1. Li-Mg-Au-Sn compound LiMgAuSn [F-43m], relaxed using the r2SCAN functional: LAK + Boltzmann transport with a constant mean free path (remark: the same calculation in r2SCAN missed its lab check; the lattice has imaginary phonons at 295 K in one or more functionals) apparent carrier concentration from the magnitude of the mean Hall coefficient at 295 K 2.88 ×10²² cm⁻³, Hall mobility μH at 295 K per nanometer of mean free path 0.664 cm² V⁻¹ s⁻¹
2. rutile TiO2, Cu incorporated on the Ti sublattice (CuTi), charge 0, spin 3/2, about C1 symmetry, nucleus: O with 2 Ti at 1.88 to 1.93 Å and 1 Cu at 1.99 Å, 1.99 Å from the atom with the most spin, mean of 3 alike: PBEsol on HSE06 geometries (remark: a lower, rearranged state exists) isotropic ¹⁷O HFCC -14.1 MHz, oxygen-17 anisotropic hyperfine constant b, defined by A∥ = a + 2b -6.72 MHz, ¹⁷O NQCC -3.37 MHz, Voronoi atomic spin population ρ 0.150 electrons